Computed values

Task: estimate the DFT-r2SCAN result for Na3TaF8 in C2/c.
Answer: square root of the per-axis mean-square displacement (MSD) of Na at 298 K 0.136 Å, square root of the per-axis mean-square displacement (MSD) of Ta at 298 K 0.088 Å and square root of the per-axis mean-square displacement (MSD) of F at 298 K 0.134 Å